Simulation summary

LaIr2SnGe in Cmme, Co substituting for Ir (5-fold site), 1 in 12 / r²SCAN / substitution energy: 1.04 eV
monoclinic Ge6 Sb1 Si9 in #12, dopants on mutually distant sites / r2SCAN+SOC (remark: doubtful: it includes the strain energy of another functional's geometry) / pair interaction energy (negative = attractive): 0.060 eV